Calculated properties

α-cristobalite SiO2(101) with 4.9 single silanols per nm², Cl atom (bonded to Ga; accepting an H bond from O; one of 3 alike) of intact adsorbed GaCl3, coverage 0.61 per nm² | PBEsol ΔSCF on r2SCAN+rVV10 geometries (remark: its lab check passed, but had no case like this) | binding energy Eb of the chlorine 2p3/2 level with respect to the vacuum level of the surface without adsorbates (calibrated to one measured line) 205.06 eV
chlorinated α-Al2O3(0001), with 5.1 terminal Cl and 5.1 bridging OH per nm², surface Cl atom (bonded to Al; level with the surface's top heavy atom; one of 7 alike) | PBEsol ΔSCF on r2SCAN+rVV10 geometries (remark: its lab check passed, but had no case like this) | EB(Cl 2p3/2) (E_vac = 0, calibrated to one experimental line) 205.57 eV
clean (0001) surface of ruthenium, Cl atom (bonded to 3 Ru of the surface; one of 2 alike) of reacted SOCl2 (split into OS (on Ru) and 2 × Cl (on Ru)), surface coverage 0.99 nm⁻² | PBEsol ΔSCF on r2SCAN+rVV10 geometries (remark: other products may be lower) | Cl 2p3/2 core-level binding energy relative to EF (calibrated against one experimental peak) 198.94 eV
amorphous InGaZnO4 with 6.9 OH per nm², Cl atom (bonded to Al, and to Zn of the surface; accepting an H bond from O) of intact adsorbed AlMe2Cl, coverage 0.86 per nm² | HSE06 ΔSCF on r2SCAN+rVV10 geometries (remark: its lab check passed, but had no case like this; one small patch, and a learned potential made the glass; the surface is metastable, as it has a lower form; a bond of the surface opens) | binding energy Eb of the chlorine 2p3/2 level with respect to the vacuum level of the surface without adsorbates (calibrated to one measured line) 204.12 eV
clean RuAl(110) surface, Cl atom (bonded to Ru of the surface) of intact adsorbed SOCl2, surface coverage 1.00 nm⁻² | PBEsol ΔSCF on r2SCAN+rVV10 geometries (remark: its lab check passed, but had no case like this; partly dissociated, with a bond stretched by over 18%; at best metastable, as a reacted form is lower) | Cl 2p3/2 core-level binding energy relative to EF (calibrated against one experimental peak) 197.95 eV
bare Mo(110), Cl atom (bonded to Si, and to Mo of the surface) of intact adsorbed SiMe3Cl, coverage 0.89 per nm² | PBEsol ΔSCF on r2SCAN+rVV10 geometries (remark: its lab check passed, but had no case like this; at best metastable, as a reacted form is lower) | Cl 2p3/2 core-level binding energy relative to EF (calibrated against one experimental peak) 200.00 eV
bare Si(100) in the p(2×2) buckled-dimer reconstruction, Cl atom (bonded to Si of the surface; one of 2 alike) of intact adsorbed InCl3, surface coverage 0.85 nm⁻² | HSE06 ΔSCF on r2SCAN+rVV10 geometries (remark: its lab check passed, but had no case like this; partly dissociated, with a bond stretched by over 18%; at best metastable, as a reacted form is lower) | binding energy Eb of the chlorine 2p3/2 level with respect to the vacuum level of the surface without adsorbates (calibrated to one measured line) 204.10 eV
fluorinated monoclinic HfO₂(1̄11) surface (18.3 F/nm²), Cl atom (bonded to Mo; one of 2 alike) of intact adsorbed MoO2Cl2, surface coverage 0.76 nm⁻² | r2SCAN ΔSCF on r2SCAN+rVV10 geometries (remark: its lab check passed, but had no case like this; the surface is metastable, as it has a lower form; a bond of the surface opens) | binding energy Eb of the chlorine 2p3/2 level with respect to the vacuum level of the surface without adsorbates (calibrated to one measured line) 206.11 eV
β-Si₃N₄(0001) (6.0 NH₂/nm², 6.0 NH/nm²), Cl atom (in Cl2Si; bonded to Si; one of 2 alike) of the adsorbed product of the step N-SiCl3* + H → N-SiCl2* + HCl (earlier: SiCl4 binds at N-H and loses Cl as HCl), surface coverage 0.67 nm⁻² | r2SCAN ΔSCF on r2SCAN+rVV10 geometries (remark: its lab check passed, but had no case like this; the product may have lower forms) | binding energy Eb of the chlorine 2p3/2 level with respect to the vacuum level of the surface without adsorbates (calibrated to one measured line) 204.04 eV
Ir(111), with a quarter layer of O in fcc hollows (2×2), Cl atom (bonded to W; Cl-W 2.26 Å; one of 2 alike) of intact adsorbed WCl5, coverage 0.98 per nm² | r2SCAN ΔSCF on r2SCAN+rVV10 geometries (remark: its lab check passed, but had no case like this; a bond of the surface opens) | Cl 2p3/2 core-level binding energy relative to EF (calibrated against one experimental peak) 198.05 eV